First-principles data

When an O vacancy with added F (charge +1; 1.1 Å into the amorphous InGa3Zn2O8 from the interface; nearest its centre are F at 0.0 Å, Hf at 2.0 Å and O at 2.6 Å) in a stack of amorphous HfO2/amorphous InGa3Zn2O8 heterostructure is calculated with PBEsol on HSE06 geometries (remark: atoms' shifts narrowly missed their lab check; one small model of the interface; includes a wider rearrangement of the stack), the initial-state Hf 4f binding-energy shift caused by the defect (one atom 2.0 Å from the defect's centre) is -0.46 eV, the initial-state O 1s binding-energy shift caused by the defect (one atom 2.6 Å from the defect's centre) is 0.47 eV, the initial-state Ga 2p binding-energy shift caused by the defect (one atom 2.6 Å from the defect's centre) is 0.20 eV, the initial-state O 1s binding-energy shift caused by the defect (one atom 2.8 Å from the defect's centre, the lower in value of 2 sorts there) is -0.37 eV, the initial-state O 1s binding-energy shift caused by the defect (mean over 2 atoms 2.8 Å from the defect's centre, the higher in value of 2 sorts there) is 0.02 eV and the initial-state Ga 2p binding-energy shift caused by the defect (one atom 2.8 Å from the defect's centre) is 0.27 eV. When an O vacancy (charge 0; 3.5 Å into the amorphous HfO2 from the SiO2/HfO2 interface nearest the channel's upper face; nearest its centre are Hf at 2.0 Å, Hf at 2.0 Å and Hf at 2.2 Å) in a stack of HfO2 on Si(001) with an interfacial SiO2 layer is calculated with PBEsol on HSE06 geometries (remark: atoms' shifts narrowly missed their lab check; one small model of the interface), the initial-state Hf 4f binding-energy shift caused by the defect (one atom 3.6 Å from the defect's centre) is 0.04 eV, the initial-state O 1s binding-energy shift caused by the defect (one atom 3.7 Å from the defect's centre) is 0.01 eV and the initial-state Hf 4f binding-energy shift caused by the defect (one atom 3.7 Å from the defect's centre) is 0.08 eV. When an O vacancy with 2 Al in place of Hf and Zr beside it (charge 0; 1.1 Å into the orthorhombic Hf0.5Zr0.5O2 from the interface; nearest its centre are O at 1.7 Å, Al at 2.1 Å and O at 2.1 Å) in a stack of Hf0.5Zr0.5O2 (orthorhombic, (100) orientation) on SiO2 (amorphous) is calculated with PBEsol on HSE06 geometries (remark: atoms' shifts narrowly missed their lab check; one small model of the interface; the alloy is an ordered stand-in), the initial-state Hf 4f binding-energy shift caused by the defect (one atom 3.1 Å from the defect's centre) is 0.02 eV, the initial-state O 1s binding-energy shift caused by the defect (one atom 3.3 Å from the defect's centre, the 3rd highest in value of 3 sorts there) is -0.60 eV, the initial-state O 1s binding-energy shift caused by the defect (one atom 3.3 Å from the defect's centre, the 2nd highest in value of 3 sorts there) is -0.17 eV, the initial-state O 1s binding-energy shift caused by the defect (mean over 2 atoms 3.3 Å from the defect's centre, the highest in value of 3 sorts there) is 0.18 eV, the initial-state Si 2p binding-energy shift caused by the defect (one atom 3.5 Å from the defect's centre) is 0.15 eV and the initial-state Zr 3d binding-energy shift caused by the defect (one atom 3.6 Å from the defect's centre) is 0.00 eV.